MoZrS₄ in P6̄m2, No. 187 was studied in GFN1-xTB (tight binding) (remark: doubtful: it relaxed to a cell whose proportions differ from the given one's by over 8%), where its polycrystalline shear modulus in the Voigt-Reuss-Hill approximation equals 20.27 GPa, its E_VRH equals 53.96 GPa, its C11 equals 128.2 GPa, its C12 equals 54.94 GPa and its C13 equals 16.97 GPa.
Within DFT-PBE, InBPAs in Pmm2, No. 25 is found to have a polycrystalline shear modulus in the Voigt-Reuss-Hill approximation of 42.82 GPa and an E_VRH of 109.4 GPa.
Within PET-OMat-S (machine-learned potential), VCo2 in P-3m1 is found to have a polycrystalline shear modulus in the Voigt-Reuss-Hill approximation of 30.80 GPa, an E_VRH of 87.38 GPa, a C11 of 248.7 GPa, a C12 of 146.9 GPa, a C13 of 120.9 GPa and a C33 of 338.1 GPa.
Within SevenNet-0 (machine-learned potential), AlAgNiRu in F4̄3m, No. 216 is found to have a polycrystalline shear modulus in the Voigt-Reuss-Hill approximation of 11.60 GPa, an E_VRH of 33.84 GPa, a C11 of 140.4 GPa, a C12 of 137.4 GPa, a C44 of 31.78 GPa and a Poisson's ratio (Hill) of 0.459.
Within PET-MAD-S 1.6 (machine-learned potential), CuNaClI in P4/mmm, No. 123 is found to have a polycrystalline shear modulus in the Voigt-Reuss-Hill approximation of 15.01 GPa, an E_VRH of 39.44 GPa, a C11 of 85.68 GPa, a C12 of 37.74 GPa, a C13 of 15.97 GPa and a C33 of 40.08 GPa.
Mn₃RuS₈ in R3̄, No. 148 was studied in PET-OMat-S (machine-learned potential), where its polycrystalline shear modulus in the Voigt-Reuss-Hill approximation equals 138.4 GPa, its E_VRH equals 341.6 GPa, its C11 equals 388.2 GPa, its C12 equals 105.5 GPa, its C13 equals 143.0 GPa and its C33 equals 366.6 GPa.
Within PET-OMat-S (machine-learned potential), LiIn2H6 in P321 is found to have a polycrystalline shear modulus in the Voigt-Reuss-Hill approximation of 9.25 GPa, an E_VRH of 25.14 GPa, a C11 of 36.84 GPa, a C12 of 29.21 GPa, a C13 of 24.25 GPa and a C33 of 39.47 GPa.
Y₂Te₂S in R3̄m, No. 166 was studied in PBE+D3(BJ), where its polycrystalline shear modulus in the Voigt-Reuss-Hill approximation equals 22.16 GPa, its E_VRH equals 54.00 GPa, its C11 equals 75.45 GPa, its C12 equals 15.82 GPa and its C13 equals 14.00 GPa.
Within DFT-PBE, ZrSiC₂ in P3m1, No. 156 is found to have a polycrystalline shear modulus in the Voigt-Reuss-Hill approximation of 35.22 GPa, an E_VRH of 98.42 GPa, a C11 of 271.3 GPa, a C12 of 92.49 GPa and a C13 of 93.13 GPa.
AlCoAg₂ in P3m1, No. 156 was studied in PET-OMat-S (machine-learned potential), where its polycrystalline shear modulus in the Voigt-Reuss-Hill approximation equals 35.38 GPa, its E_VRH equals 95.30 GPa, its C11 equals 152.6 GPa, its C12 equals 88.83 GPa, its C13 equals 68.79 GPa and its C33 equals 175.1 GPa.
Ga7N2P5 in R3m was studied in PET-OMat-S (machine-learned potential), where its polycrystalline shear modulus in the Voigt-Reuss-Hill approximation equals 50.25 GPa, its E_VRH equals 125.9 GPa, its C11 equals 150.3 GPa, its C12 equals 54.30 GPa, its C13 equals 39.97 GPa and its C33 equals 196.9 GPa.
Within PET-OMAD-S (machine-learned potential), ordered Ta₀.₅Nb₀.₅P in P6̄, No. 174 is found to have a polycrystalline shear modulus in the Voigt-Reuss-Hill approximation of 43.90 GPa, an E_VRH of 119.5 GPa, a C11 of 170.7 GPa, a C12 of 133.4 GPa, a C13 of 107.2 GPa and a C33 of 267.6 GPa.